Calculated properties

[HISS] corundum (Al2O3), Al-site Ir, total magnetization (μB): 1 for q = -1, 2 for q = -2 (remark: one charge is never the lowest (negative U); the spin is unsure; such values missed their lab check): ħΩ (charge -1, -1/-2 configuration coordinate) = 42 meV, E_rel (q = -2, from the q = -1 geometry) = 1.95 eV, Huang–Rhys S of the final charge state -2 after a vertical transition at the geometry of charge state -1 = 47, ħΩ (charge -2, -1/-2 configuration coordinate) = 36 meV
[r²SCAN] HCl-modified H:Si0.5Ge0.5(100)-(2×1) (1.6 added HCl/nm², originally one H per dimer atom), recoil ejection of SiH2 from the surface, kick along the outward normal to the group SiH2 as a whole, which has 1 Si-Si and 1 Si-Ge bonds to the surface and whose Si lies 1.87 Å below the highest atom, 1.22 nm² cell at 0 K (remark: Bader's method divides the host's own bonds unreliably): QTAIM charge of the kicked Si atom prior to the kick = 1.35 e, average net atomic charge (Bader) per Ge atom bonded to it before the recoil is applied = -0.14 e, average net atomic charge (Bader) per Si atom bonded to it before the recoil is applied = 0.09 e
[ωB97M-V//ωB97X-D3(BJ)] gaseous RuO2(OH), name: hydroxodioxoruthenium: relative electronic energy of the quartet state (doublet = 0) = 0.46 eV
[rev-vdW-DF2] SiMe3(NEt2) adsorbed on bare Mo(110), adsorbed as the whole molecule, 0.89 per square nanometre: shortest bond from adsorbate H to surface Mo = 2.15 angstrom
[ωB97M-V//ωB97X-D3(BJ)] gas-phase dissociation YCl3(C2H4)⁺ (in loosely held pieces) → YCl3 + C2H4⁺ (remark: not checked against measurements; DFT may falsely share the charge between the ion's pieces): dissociation energy D_0 = 1.03 eV
[HSE06 on r2SCAN geometries] amorphous In-Ga-Zn oxide (In:Ga:Zn = 1:1:4), O atom (bonded to 1 In and 3 Zn; 2.78 Å from the defect) at an O vacancy holding two H (charge 0; as two H on metals; the missing O was bonded to 4 Zn; nearest metals Zn at 1.9 Å, Zn at 2.0 Å, Zn at 2.1 Å, Zn at 2.1 Å and Zn at 3.7 Å) (remark: such values missed their lab check; a learned potential made the glass; includes a lasting rearrangement of the glass): NQCC C_Q for ¹⁷O = -2.63 MHz
[harmonic transition-state theory on rev-vdW-DF2] SiHI2(ads) → SiHI(ads) + I(ads) on Si-terminated TaSi2(10-12) (remark: this method missed its lab check on barriers; the surface itself rearranges; no saddle, as the path falls straight to the products): log10(k_rev/s⁻¹) at 300 °C, per site at unit coverages = 4.6
[r²SCAN] interstitial O in amorphous InGaZnO4 (cooled at 270 K/ps), at a site where it rests at charge 0 as a peroxide ion, with O bonded to Ga at 2.05 Å, and O bonded to Zn at 1.98 Å, In at 2.28 Å, In at 2.29 Å, Fermi level at the conduction band minimum, against ½O2 (remark: a learned potential made the glass; not checked against measurements, and a related check on crystals missed; a single hole may be bound too weakly; one site in one model; includes a lasting rearrangement of the glass; a lower form of another sort isn't counted): defect formation energy E^f[X^q] for q = -1 = 0.20 eV